Calculated properties

At the PBEsol on HSE06 geometries level, the N_O–Ca_Zr center in monoclinic zirconia (charge +2, spin 1/2, on the O site with 3 Zr at a mean 2.09 Å, about C1 symmetry, nucleus: Zr with 7 O at 2.03 to 2.27 Å and 1 N at 2.58 Å, 2.58 Å from the atom with the most spin) (remark: the isotropic part is numerically unsure by about 3 MHz; the isotropic part lacks core polarization) shows a ⁹¹Zr Fermi contact term A_iso of -15.1 MHz. According to r2SCAN on HSE06 geometries, F on O's site next to La on Hf's site in HfZrO4 [Pc] (polar orthorhombic phase, Hf and Zr in alternate (001) planes, charge -1, spin 1/2, on the O site with 1 Hf and 2 Zr at a mean 2.11 Å, about C1 symmetry, nucleus: Zr with 6 O at 2.10 to 2.40 Å and 1 F at 2.16 Å, with the most spin) (remark: hardly checked against measurements for such a metal; much of the isotropic part may be the PAW potential's error; the isotropic part is numerically unsure by about 3 MHz; the orbital term is left out, and may be large; the isotropic part lacks core polarization; in a test radical the isotropic part was over 25% off the all-electron value) has a ⁹¹Zr Fermi contact term A_iso of 54.9 MHz.